DFT results

Calculations on Sn at the (11-24)[1-100] symmetric tilt grain boundary in hcp Ru (substituting on the most open Ru site, one solute atom per 0.65 nm²) with r2SCAN (remark: this method missed its lab check) yield an energy change on moving the solute from a substitutional site in bulk Ru to the segregation site of -1.13 eV.
Calculations on P at the Ru(0001)/TiN(001) coincidence interface (one solute per 1.01 nm² of interface, lattice-matched at 16:11 surface cells with a 4.3° twist, mismatch strain of 3.1% and -0.2% taken up by TiN) with r2SCAN (remark: not checked against measurements; an idealized interface, with no sites tried inside the TiN) yield an E_seg,min (from a bulk Ru substitutional site, negative if bound) of -2.04 eV.